Computed values

HSE06 gives a (110)-oriented surface of Rh$_8$Cu intermetallic in I4/mmm (16.9 Å thick film) a calculated electronic band gap of 0.0 eV.